amorphous InGaZnO4 cooled from the melt at 270 K/ps, O atom (bonded to 2 In and 1 Zn at 1.93 to 2.13 Å), pristine structure from quench run 6 by LAK on r2SCAN geometries (remark: such values missed their lab check; a learned potential made the glass) -> ¹⁷O C_Q 3.45 MHz